Relaxed structures from a DFT study of Zn on Ga's site at the P core of the 30° Shockley partial in GaP (F-43m)

They can include metastable forms and reference structures, such as a clean host or a free molecule. Learned potentials proposed many of the starting structures, and made any amorphous part.

The defect in the dipole's cell (Ga287P288Zn, charge +1), relaxed in r2SCAN:
576
Lattice="20.6184 -18.908 0.9328 19.5518 18.908 -0.8187 0 0 15.4207" pbc="T T T"
P 12.014 9.035 -0.338
Ga 27.62 9.834 -0.278
P 16.533 5.894 -0.173
Ga 25.431 6.685 -0.183
P 18.738 9.033 -0.158
P 25.409 9.035 -0.198
Ga 14.256 9.818 -0.227
Ga 20.964 9.816 -0.15
P 14.282 12.19 -0.209
P 21.067 2.742 -0.057
Ga 16.594 3.537 -0.106
Ga 23.276 3.535 -0.074
P 23.221 5.89 -0.137
Ga 18.761 6.674 -0.14
P 20.967 12.174 -0.123
Ga 16.526 12.968 -0.136
Ga 23.188 12.962 -0.147
P 16.586 15.332 -0.062
P 23.211 15.314 -0.08
Ga 14.632 0.394 0.05
Ga 18.834 16.132 -0.032
P 12.484 -0.443 0.13
Ga 21.183 0.385 0.056
Ga 12.488 -2.806 0.271
Ga 25.814 -2.763 0.257
P 28.165 -6.685 0.401
Ga 10.316 -6.054 0.442
P 10.346 -3.748 0.448
P 30.425 -3.473 0.422
Ga 30.404 -5.868 0.496
P 8.07 -6.738 0.568
Ga 5.86 -2.771 0.675
Ga 32.694 -2.712 0.813
P 5.922 -0.429 0.83
Ga 3.789 0.4 0.91
P 39.621 -0.406 1.039
Ga 37.422 0.401 1.09
P 32.845 -0.352 1.183
P 4.077 2.756 1.157
Ga 6.36 3.517 1.264
P 6.387 5.893 1.325
Ga 33.164 3.624 1.436
P 33.204 5.965 1.472
Ga 8.639 6.649 1.508
P 9.2 -0.583 1.589
P 10.982 2.687 1.634
P 30.953 2.895 1.622
Ga 28.747 6.753 1.627
P 28.742 9.088 1.634
Ga 10.893 9.844 1.565
Ga 13.201 3.521 1.736
P 13.162 5.887 1.662
P 26.554 5.912 1.736
Ga 15.396 6.672 1.739
P 15.385 9.037 1.712
Ga 24.298 9.822 1.739
P 17.724 2.746 1.847
Ga 26.594 3.557 1.809
P 19.883 5.889 1.797
Ga 22.103 6.676 1.791
P 22.079 9.032 1.774
Ga 17.62 9.819 1.766
P 17.636 12.182 1.793
P 24.296 12.174 1.763
Ga 19.868 12.97 1.814
P 28.881 -0.397 1.937
P 24.397 2.748 1.858
Ga 19.943 3.531 1.86
P 19.919 15.331 1.888
Ga 22.151 16.134 1.875
P 15.655 -0.399 2.035
P 22.313 -0.407 1.995
Ga 11.289 0.349 1.976
Ga 17.864 0.391 1.999
Ga 24.511 0.391 1.978
P 18.012 -16.141 2.106
Ga 20.245 -15.346 2.081
P 20.232 -3.546 2.114
Ga 15.776 -2.756 2.134
Ga 22.452 -2.765 2.123
P 20.301 -12.985 2.16
Ga 15.872 -12.171 2.216
Ga 22.538 -12.205 2.177
P 15.871 -9.82 2.24
P 22.552 -9.84 2.205
Ga 18.094 -9.041 2.201
P 18.068 -6.684 2.187
P 24.776 -6.696 2.228
Ga 20.291 -5.904 2.176
P 13.572 -3.557 2.218
P 26.968 -3.546 2.218
Ga 30.932 0.634 2.233
Ga 24.788 -9.062 2.252
Ga 13.612 -5.913 2.259
Ga 27.01 -5.913 2.301
Ga 9.185 -2.852 2.284
Ga 29.194 -2.727 2.265
P 29.28 -9.873 2.398
Ga 11.419 -9.06 2.369
P 11.404 -6.717 2.394
P 31.534 -6.678 2.452
Ga 6.957 -5.937 2.508
Ga 33.784 -5.921 2.642
P 6.97 -3.595 2.558
Zn 7.218 0.392 2.64
P 33.84 -3.552 2.716
Ga 36.107 -2.78 2.808
P 2.737 -0.408 2.848
Ga 0.546 0.4 2.894
P 36.33 -0.418 3.002
Ga 34.148 0.376 3.077
P 7.51 2.695 3.17
P 34.254 2.761 3.307
Ga 32.099 6.738 3.419
Ga 9.748 3.445 3.473
P 9.783 5.839 3.463
P 29.861 6.028 3.543
P 12.019 9.04 3.516
Ga 29.879 3.711 3.558
Ga 12.012 6.659 3.564
Ga 14.258 9.819 3.628
Ga 27.628 9.85 3.579
P 14.282 12.189 3.646
P 14.348 2.74 3.705
P 27.728 2.763 3.717
P 16.526 5.888 3.684
P 23.227 5.894 3.719
Ga 18.756 6.672 3.716
Ga 25.438 6.694 3.668
P 18.738 9.033 3.697
P 25.415 9.046 3.657
Ga 20.966 9.821 3.705
P 20.978 12.182 3.732
Ga 16.524 12.966 3.723
Ga 23.204 12.977 3.706
P 21.074 2.745 3.799
Ga 16.581 3.527 3.753
Ga 23.281 3.537 3.779
P 16.58 15.329 3.802
P 23.255 15.334 3.775
Ga 18.822 16.129 3.828
P 19.007 -0.402 3.923
P 25.611 -0.407 3.933
Ga 14.467 0.39 3.931
Ga 21.21 0.389 3.915
Ga 27.798 0.385 3.875
P 21.34 -16.141 4
Ga 23.59 -15.356 4.019
Ga 16.915 -15.338 4.05
Ga 19.115 -2.759 4.033
P 12.228 -0.417 4.031
P 16.969 -12.978 4.124
P 23.648 -12.989 4.105
Ga 19.196 -12.192 4.095
P 19.204 -9.831 4.125
Ga 21.434 -9.051 4.128
P 21.413 -6.69 4.112
Ga 16.956 -5.902 4.116
Ga 23.643 -5.914 4.141
P 23.587 -3.553 4.072
P 16.903 -3.546 4.058
Ga 12.433 -2.767 4.133
Ga 25.811 -2.762 4.11
Ga 25.893 -12.21 4.174
P 25.917 -9.838 4.193
Ga 14.764 -9.041 4.179
P 14.74 -6.691 4.171
P 12.549 -9.834 4.262
Ga 28.16 -9.059 4.299
P 28.171 -6.675 4.251
Ga 10.256 -5.884 4.307
Ga 30.41 -5.849 4.34
P 10.213 -3.5 4.31
P 30.44 -3.452 4.251
P 8.059 -6.711 4.423
Ga 5.931 -2.756 4.542
Ga 32.732 -2.746 4.645
P 6.171 -0.411 4.63
Ga 31.014 0.63 4.734
Ga 3.954 0.382 4.756
P 39.591 -0.41 4.911
P 33.064 -0.414 5.019
Ga 37.406 0.403 4.961
P 4.098 2.755 5.002
Ga 6.367 3.533 5.05
P 6.393 5.902 5.176
Ga 33.197 3.629 5.252
P 33.217 5.969 5.321
Ga 8.644 6.652 5.35
P 31.002 2.877 5.424
Ga 10.893 9.848 5.416
P 10.937 2.673 5.5
P 13.149 5.871 5.521
Ga 28.749 6.753 5.488
P 28.743 9.089 5.494
Ga 13.183 3.499 5.6
Ga 26.6 3.557 5.625
P 26.556 5.913 5.589
Ga 15.388 6.663 5.595
Ga 22.103 6.675 5.643
P 15.381 9.03 5.568
P 22.076 9.03 5.63
Ga 17.617 9.814 5.622
Ga 24.295 9.816 5.594
P 17.636 12.178 5.649
P 24.288 12.167 5.624
P 17.727 2.747 5.698
P 24.403 2.749 5.714
Ga 19.945 3.532 5.712
P 19.884 5.889 5.651
Ga 19.869 12.969 5.667
P 19.921 15.331 5.74
Ga 22.152 16.139 5.716
P 15.672 -0.405 5.832
P 29.084 -0.341 5.774
Ga 17.874 0.391 5.822
Ga 24.52 0.393 5.848
Ga 20.241 -15.341 5.935
P 22.319 -0.404 5.868
P 18.009 -16.138 5.959
P 20.301 -12.98 6.014
Ga 22.536 -12.195 6.029
P 18.071 -6.681 6.047
Ga 20.294 -5.903 6.034
P 13.575 -3.564 6.039
P 20.236 -3.544 5.975
Ga 15.778 -2.761 5.973
Ga 22.457 -2.763 5.982
Ga 11.163 0.364 6.035
Ga 15.882 -12.167 6.065
P 15.876 -9.816 6.099
P 22.555 -9.831 6.059
Ga 24.793 -9.053 6.108
Ga 18.098 -9.038 6.058
P 24.787 -6.685 6.082
Ga 13.617 -5.918 6.098
P 26.997 -3.525 6.063
Ga 29.228 -2.691 6.095
Ga 11.419 -9.063 6.186
P 11.406 -6.721 6.181
Ga 27.024 -5.898 6.15
P 29.282 -9.87 6.251
P 31.532 -6.674 6.303
Ga 6.951 -5.965 6.378
Ga 9.153 -2.881 6.365
Ga 33.785 -5.931 6.501
P 6.947 -3.626 6.451
P 33.84 -3.563 6.577
Ga 36.103 -2.778 6.672
P 2.746 -0.399 6.651
Ga 0.551 0.403 6.722
Ga 7.047 0.389 6.671
P 36.314 -0.412 6.888
Ga 34.145 0.436 6.928
P 7.454 2.725 7.018
P 9.141 -0.592 7.057
P 34.263 2.792 7.155
Ga 9.745 3.448 7.346
Ga 29.882 3.636 7.349
P 9.763 5.837 7.32
Ga 32.101 6.751 7.26
P 29.882 5.975 7.386
Ga 12.004 6.653 7.419
P 12.013 9.036 7.369
Ga 27.622 9.83 7.439
P 16.531 5.895 7.538
Ga 25.433 6.684 7.52
P 25.41 9.034 7.513
Ga 14.257 9.814 7.485
P 14.283 12.185 7.505
P 14.371 2.739 7.558
P 27.72 2.785 7.563
Ga 16.592 3.537 7.605
Ga 23.279 3.536 7.629
P 23.222 5.891 7.574
Ga 18.76 6.675 7.571
P 18.737 9.034 7.554
Ga 20.964 9.818 7.56
P 20.967 12.176 7.589
Ga 16.526 12.965 7.579
Ga 23.189 12.963 7.563
P 23.21 15.319 7.633
Ga 27.894 0.439 7.66
P 21.069 2.743 7.654
P 16.586 15.331 7.659
Ga 18.834 16.131 7.686
P 21.342 -16.139 7.85
P 12.465 -0.443 7.843
P 18.974 -0.399 7.783
P 25.698 -0.397 7.773
Ga 14.62 0.393 7.763
Ga 21.187 0.386 7.773
Ga 16.934 -15.33 7.906
Ga 23.592 -15.35 7.858
P 16.889 -3.541 7.914
P 23.607 -3.542 7.926
Ga 19.104 -2.756 7.888
P 16.974 -12.972 7.979
P 23.647 -12.986 7.954
Ga 19.202 -12.188 7.951
Ga 25.893 -12.212 8.025
P 19.21 -9.828 7.981
P 25.916 -9.84 8.049
Ga 14.756 -9.037 8.033
Ga 21.44 -9.047 7.984
P 14.728 -6.684 8.027
P 21.423 -6.685 7.967
Ga 16.947 -5.898 7.972
Ga 23.654 -5.906 7.994
Ga 12.491 -2.807 7.983
Ga 25.837 -2.757 7.955
P 12.532 -9.811 8.113
P 28.167 -6.679 8.106
P 30.422 -3.466 8.104
Ga 28.16 -9.064 8.153
Ga 10.316 -6.054 8.155
Ga 30.406 -5.866 8.196
P 10.344 -3.742 8.157
P 8.071 -6.741 8.28
Ga 5.866 -2.789 8.395
Ga 32.695 -2.781 8.489
P 5.902 -0.416 8.545
Ga 3.754 0.416 8.636
P 32.962 -0.406 8.807
P 39.623 -0.407 8.771
Ga 37.428 0.404 8.822
P 4.059 2.767 8.866
Ga 6.335 3.53 8.933
P 6.384 5.897 9.036
Ga 33.223 3.644 9.104
Ga 30.98 0.641 9.218
P 33.213 5.976 9.168
Ga 8.639 6.646 9.214
P 9.207 -0.604 9.321
P 10.983 2.691 9.337
P 30.994 2.922 9.302
Ga 28.761 6.727 9.331
P 28.75 9.068 9.347
Ga 10.891 9.839 9.273
Ga 13.208 3.522 9.446
P 13.159 5.886 9.372
P 26.559 5.913 9.443
P 15.383 9.036 9.426
Ga 24.297 9.817 9.449
Ga 26.593 3.562 9.485
P 19.882 5.889 9.507
Ga 15.395 6.671 9.451
Ga 22.102 6.676 9.499
P 22.077 9.032 9.485
Ga 17.618 9.817 9.478
P 17.635 12.18 9.507
P 24.294 12.17 9.474
Ga 19.868 12.968 9.527
P 17.723 2.746 9.556
P 24.403 2.748 9.563
Ga 19.942 3.532 9.568
P 19.916 15.329 9.604
Ga 22.148 16.129 9.589
P 15.652 -0.401 9.743
P 22.342 -0.403 9.703
P 28.993 -0.387 9.692
Ga 11.301 0.367 9.701
Ga 17.86 0.391 9.706
Ga 24.551 0.393 9.678
P 18.015 -16.138 9.818
Ga 20.249 -15.342 9.792
P 20.241 -3.542 9.823
Ga 15.778 -2.758 9.843
Ga 22.463 -2.761 9.831
P 20.302 -12.981 9.871
Ga 15.886 -12.166 9.918
Ga 22.538 -12.2 9.886
P 15.875 -9.817 9.948
P 22.555 -9.834 9.916
Ga 18.099 -9.037 9.91
P 18.073 -6.681 9.896
P 24.785 -6.687 9.939
Ga 20.297 -5.901 9.885
P 13.574 -3.562 9.927
P 26.992 -3.533 9.925
Ga 24.792 -9.055 9.964
Ga 13.614 -5.918 9.968
Ga 27.023 -5.908 10.009
Ga 9.189 -2.891 10.011
Ga 29.236 -2.755 9.981
P 29.277 -9.876 10.108
Ga 11.421 -9.068 10.075
P 11.407 -6.725 10.102
P 31.528 -6.681 10.16
Ga 6.958 -5.959 10.22
P 6.974 -3.612 10.269
Ga 7.207 0.383 10.347
Ga 33.779 -5.931 10.355
P 33.825 -3.555 10.429
Ga 36.091 -2.782 10.521
P 2.724 -0.411 10.571
Ga 0.532 0.402 10.621
P 36.262 -0.408 10.719
Ga 34.093 0.455 10.778
P 7.498 2.703 10.854
P 34.251 2.804 11.018
Ga 32.109 6.728 11.124
Ga 9.779 3.431 11.195
P 9.773 5.825 11.174
P 12.013 9.033 11.227
Ga 29.849 3.651 11.259
P 29.88 5.979 11.251
Ga 12.01 6.65 11.276
Ga 14.253 9.818 11.342
Ga 27.631 9.838 11.286
P 14.35 2.738 11.416
P 27.697 2.783 11.43
P 16.526 5.887 11.394
P 23.226 5.894 11.425
Ga 18.756 6.672 11.427
Ga 25.436 6.692 11.375
P 18.738 9.032 11.408
P 25.416 9.043 11.366
Ga 20.966 9.82 11.416
P 14.274 12.192 11.363
P 20.979 12.18 11.443
Ga 16.519 12.967 11.434
Ga 23.205 12.972 11.419
P 21.073 2.744 11.504
Ga 16.584 3.526 11.463
Ga 23.279 3.539 11.483
P 16.568 15.333 11.513
P 23.256 15.333 11.486
Ga 18.813 16.129 11.54
P 19.009 -0.403 11.625
P 25.66 -0.407 11.639
Ga 14.473 0.387 11.641
Ga 21.211 0.389 11.612
Ga 27.835 0.443 11.592
P 21.335 -16.14 11.716
Ga 23.582 -15.349 11.735
Ga 19.116 -2.76 11.74
P 12.234 -0.421 11.743
Ga 16.934 -15.328 11.763
P 16.968 -12.971 11.836
P 23.643 -12.986 11.818
Ga 19.198 -12.188 11.807
P 19.205 -9.827 11.836
Ga 21.436 -9.048 11.84
P 21.417 -6.686 11.823
Ga 16.956 -5.905 11.825
P 16.904 -3.549 11.766
P 23.598 -3.546 11.782
Ga 12.44 -2.774 11.842
Ga 25.829 -2.767 11.821
Ga 25.889 -12.214 11.888
P 25.914 -9.843 11.905
Ga 14.764 -9.047 11.888
P 14.74 -6.696 11.88
Ga 23.648 -5.909 11.852
P 12.548 -9.845 11.97
Ga 28.158 -9.068 12.011
P 28.165 -6.684 11.965
Ga 10.262 -5.9 12.018
P 10.223 -3.516 12.027
P 30.422 -3.481 11.981
P 8.063 -6.723 12.133
Ga 30.405 -5.88 12.059
Ga 5.94 -2.791 12.246
P 6.186 -0.428 12.344
Ga 32.694 -2.774 12.356
Ga 3.941 0.387 12.462
P 39.55 -0.408 12.623
P 32.936 -0.397 12.68
Ga 37.357 0.408 12.681
P 4.094 2.751 12.714
Ga 6.358 3.514 12.79
P 6.395 5.887 12.882
Ga 33.213 3.641 12.987
P 33.209 5.975 13.041
Ga 8.644 6.644 13.067
Ga 10.892 9.84 13.131
Ga 30.96 0.643 13.165
P 10.944 2.665 13.219
P 30.982 2.925 13.186
P 13.149 5.869 13.232
Ga 28.752 6.735 13.196
P 28.746 9.074 13.198
Ga 13.189 3.498 13.312
P 26.551 5.916 13.299
Ga 15.388 6.663 13.306
P 15.38 9.03 13.278
P 22.077 9.028 13.339
Ga 17.617 9.814 13.331
Ga 24.295 9.814 13.304
P 24.289 12.164 13.335
P 17.729 2.746 13.407
P 24.39 2.747 13.419
Ga 19.947 3.531 13.421
Ga 26.577 3.568 13.362
P 19.884 5.888 13.36
Ga 22.103 6.674 13.353
P 17.635 12.178 13.356
Ga 19.869 12.968 13.377
P 19.92 15.329 13.445
Ga 22.152 16.136 13.429
P 15.679 -0.406 13.538
Ga 17.879 0.391 13.526
Ga 24.509 0.392 13.543
P 22.311 -0.407 13.561
P 28.967 -0.395 13.564
P 17.999 -16.138 13.679
Ga 20.237 -15.341 13.653
P 20.295 -12.981 13.728
Ga 22.532 -12.197 13.746
Ga 20.292 -5.904 13.744
P 13.577 -3.567 13.75
P 20.234 -3.545 13.683
Ga 15.779 -2.763 13.682
Ga 22.454 -2.764 13.689
Ga 11.171 0.351 13.749
Ga 15.882 -12.168 13.782
P 15.872 -9.818 13.811
P 22.551 -9.834 13.771
Ga 24.789 -9.058 13.821
Ga 18.096 -9.039 13.77
P 18.068 -6.683 13.757
P 24.781 -6.69 13.795
Ga 13.618 -5.922 13.808
P 26.984 -3.538 13.787
Ga 11.42 -9.073 13.897
P 11.409 -6.732 13.893
Ga 27.018 -5.911 13.869
Ga 29.227 -2.762 13.855
P 29.279 -9.878 13.962
P 31.528 -6.682 14.022
Ga 6.953 -5.969 14.085
Ga 9.161 -2.888 14.076
Ga 33.776 -5.917 14.216
P 6.953 -3.631 14.162
P 33.814 -3.54 14.301
Ga 36.083 -2.774 14.382
P 2.744 -0.403 14.351
Ga 0.548 0.402 14.417
Ga 7.076 0.383 14.41
P 36.229 -0.403 14.594
Ga 34.038 0.443 14.718
P 7.463 2.719 14.74
P 9.166 -0.605 14.755
P 34.237 2.797 14.894
P 9.766 5.834 15.034
Ga 32.092 6.747 14.993
Ga 9.754 3.444 15.069
P 29.868 5.983 15.108
Ga 12.005 6.653 15.133
Ga 29.847 3.647 15.157
P 14.374 2.739 15.27
P 27.689 2.78 15.282
Ga 27.796 0.434 15.449
P 18.971 -0.4 15.489
P 25.622 -0.406 15.479
P 21.345 -16.142 15.56
Ga 23.597 -15.356 15.586
Ga 16.917 -15.334 15.627
P 23.59 -3.551 15.636
P 16.886 -3.542 15.625
Ga 19.102 -2.757 15.597
P 16.965 -12.975 15.696
P 23.648 -12.991 15.665
Ga 19.194 -12.192 15.665
Ga 25.896 -12.222 15.739
P 19.204 -9.832 15.693
Ga 21.434 -9.052 15.697
Ga 14.752 -9.038 15.747
P 14.725 -6.685 15.74
P 21.415 -6.691 15.678
Ga 16.944 -5.899 15.683
Ga 23.644 -5.913 15.707
P 12.528 -9.813 15.829
P 25.916 -9.848 15.757
Ga 28.158 -9.068 15.866
